Crystal & Symmetry & System & Functional & Remark & Hole injection barrier from GaN (DD-RSH-CAM) [eV] \\
\hline
Pb2Hf2Ge11O30 & P-31m & (0001) surface, against: GaN & band alignment in DD-RSH-CAM (as a correction to r2SCAN+rVV10) & about 1.6 eV less on a face of like energy & 5.07 \\